Calculated properties

Ag3CuCl4 (I-42m) (+2.4% biaxial strain in the (100) plane) was studied in hybrid DFT (HSE06), where its calculated E<sub>gap</sub> equals 2.1 eV. Within AK13, ZnSiN2 (I-42d) (+1% biaxial strain in the (001) plane) is found to have a calculated E<sub>gap</sub> of 3.9 eV. LiMgAs (F-43m) was studied in hybrid DFT (HSE06), where its calculated E<sub>gap</sub> equals 2.0 eV. Within BLYP+D3(BJ), cubic magnesium telluride MgTe (Fm-3m) is found to have a calculated E<sub>gap</sub> of 0.5 eV. In experiments on MgTe (phase not stated), the band gap is 3.5 eV (approximate value). monoclinic In<sub>3</sub>GaSe<sub>3</sub>S (Cm) (under 2 GPa) was studied in mTASK, where its calculated E<sub>gap</sub> equals 1.8 eV. orthorhombic indium sulfide In<sub>2</sub>S<sub>3</sub> (Imm2) (uniaxial [100] strain of +2%, laterally clamped) was studied in hybrid DFT (HSE06), where its calculated E<sub>gap</sub> equals 1.9 eV. Experimentally, unstrained In2S3 (β, I41/amd) has a band gap of 2.0 eV. Within N12-SX, GaAl3P3Sb (Amm2) is found to have a calculated E<sub>gap</sub> of 1.1 eV. Within DFT (r2SCAN), trigonal CdZn<sub>3</sub>S<sub>3</sub>Te (P3m1) is found to have a calculated E<sub>gap</sub> of 0.7 eV. Within HSE06+D3(BJ), trigonal TiMoSSe<sub>3</sub> (P3m1) (-0.8% biaxial strain parallel to (0001)) is found to have a calculated E<sub>gap</sub> of 0.0 eV. Within HISS, rhombohedral intermetallic Pd<sub>2</sub>CuSn<sub>4</sub> (R-3m) is found to have a calculated E<sub>gap</sub> of 0.0 eV. Within HISS, Mo2O2IBr3 (P1) is found to have a calculated E<sub>gap</sub> of 0.0 eV. tetragonal intermetallic TiPtAuZn (I-4m2) was studied in hybrid DFT (HSE06), where its calculated E<sub>gap</sub> equals 0.0 eV. Within hybrid DFT (HSE06), Cu2CdGeTe2Se2 (C2) is found to have a calculated E<sub>gap</sub> of 0.8 eV. Within hybrid DFT (HSE06), MnGaSi (I4/mmm) (+1% biaxial strain in the (001) plane) is found to have a calculated E<sub>gap</sub> of 0.0 eV. tetragonal BaMgAsBr (P4/nmm) (-2% biaxial strain parallel to (110)) was studied in hybrid DFT (HSE06), where its calculated E<sub>gap</sub> equals 1.8 eV. Within OFR2, tetragonal ruthenium zinc germanide Ru<sub>3</sub>ZnGe<sub>2</sub> (P4/mmm) is found to have a calculated E<sub>gap</sub> of 0.0 eV. Within LDA (VWN), La2PdSn (P4/mmm) is found to have a calculated E<sub>gap</sub> of 0.0 eV. tetragonal intermetallic BaMg<sub>3</sub>La<sub>2</sub> (P4/mmm) (-4.5% [110] uniaxial strain) was studied in HISS, where its calculated E<sub>gap</sub> equals 0.0 eV. Within r2SCAN50+SOC, orthorhombic potassium sodium gold oxide KNa<sub>2</sub>AuO<sub>2</sub> (Pnnm) is found to have a calculated E<sub>gap</sub> of 6.3 eV. tetragonal intermetallic Ag<sub>2</sub>Cu (P4/nmm) was studied in WC, where its calculated E<sub>gap</sub> equals 0.0 eV. tetragonal BaFe<sub>2</sub>Si<sub>2</sub>N (I4/mmm) was studied in hybrid DFT (HSE06), where its calculated E<sub>gap</sub> equals 0.0 eV. Within LMBJ, trigonal strontium aluminum carbide SrAl<sub>2</sub>C<sub>2</sub> (P-3m1) is found to have a calculated E<sub>gap</sub> of 1.1 eV. Within DD-PBE0+SOC, triclinic ordered Si<sub>0.5</sub>Ge<sub>0.5</sub>O<sub>2</sub> (P1) is found to have a calculated E<sub>gap</sub> of 8.8 eV. Within evGW0@r2SCAN, monoclinic calcium thallium indium chloride CaTlInCl<sub>4</sub> (Cm) is found to have a calculated E<sub>gap</sub> of 5.1 eV.